Calculated properties

Compound; Theory; Remark; Result
elementary step SiI2CH2CHCH2* → CH2CHCH2* + SiI2* on NiSi(111) with mixed Ni/Si termination; harmonic transition-state theory on optB88-vdW//rev-vdW-DF2; "the same calculation in rev-vdW-DF2 missed its lab check on barriers; no saddle was found on the path"; "log10 k_fwd (s⁻¹) at 200 °C -0.8; log10 k_fwd (s⁻¹) at 300 °C 1.8; log10 k_fwd (s⁻¹) at 400 °C 3.5"
the reaction MoNF5* → MoF5* + N* on Mo/N-terminated β-Mo2N(001); harmonic transition-state theory on r²SCAN+rVV10//rev-vdW-DF2; "the same calculation in rev-vdW-DF2 missed its lab check on barriers; may include the slab's own magnetism"; "log10 k_fwd (s⁻¹) at 200 °C 3.7; log10 k_fwd (s⁻¹) at 300 °C 5.2; log10 k_fwd (s⁻¹) at 400 °C 6.3; base-10 logarithm of the per-site reverse rate constant in s⁻¹ at 300 °C and unit coverages -7.4"
reaction Ti(CH3)Cl2* + AlH3Cl* → TiH(CH3)Cl2* + AlH2Cl* on the Al-terminated Al3Ti(110) surface; harmonic transition-state theory on RPBE//rev-vdW-DF2; -; "200 °C forward rate constant per site at unit coverages, log10(k/s⁻¹) 9.6; 300 °C forward rate constant per site at unit coverages, log10(k/s⁻¹) 10.2; 400 °C forward rate constant per site at unit coverages, log10(k/s⁻¹) 10.6; base-10 logarithm of the per-site reverse rate constant in s⁻¹ at 300 °C and unit coverages 6.3"
CCCCC* → CCC* + C2* over Ni-terminated δ-Ni2Si (100) (b < a < c); harmonic transition-state theory on RPBE//rev-vdW-DF2; the surface itself rearranges; "log10 k_fwd (s⁻¹) at 200 °C -5.5; log10 k_fwd (s⁻¹) at 300 °C -2.5; log10 k_fwd (s⁻¹) at 400 °C -0.3; base-10 logarithm of the per-site reverse rate constant in s⁻¹ at 300 °C and unit coverages 0.2"